Simulation summary

Q: What does GGA-PBEsol give for monoclinic ZrTiSiGe (space group Pm)?
A: The lattice constant a is 5.192 Å, the lattice constant b is 3.744 Å, the lattice constant c is 6.801 Å, the density is 6.025 g/cm³, the mean distance to the nearest neighbour is 2.574 Å and the β of the conventional cell is 90.92 °.

Q: What does r2SCAN meta-GGA give for monoclinic ordered PdSi₀.₂₅Ge₀.₇₅ (space group Pm) (at 5 GPa)?
A: The lattice constant a is 5.706 Å, the lattice constant b is 3.462 Å, the lattice constant c is 6.200 Å, the density is 9.106 g/cm³, the mean distance to the nearest neighbour is 2.465 Å and the shortest distance from Ge to its first shell of neighbours is 2.482 Å.

Task: estimate the GGA-PBEsol result for orthorhombic TiPdSi₂ (space group Pmn2₁).
Answer: lattice constant a 3.911 Å, lattice constant b 5.724 Å, lattice constant c 5.042 Å, density 6.194 g/cm³, mean distance to the nearest neighbour 2.529 Å and shortest distance from Si to its first shell of neighbours 2.508 Å

Task: estimate the GGA-PBEsol result for trigonal Ti₄Al₂CN (space group P3̄m1).
Answer: lattice constant a 3.005 Å, lattice constant c 13.55 Å, density 4.251 g/cm³ and mean distance to the nearest neighbour 2.264 Å
Experimentally, Ti2AlC0.5N0.5 (alloy, hexagonal, P63/mmc) has a density of 4.2 g/cm³ (polycrystal, experimental density).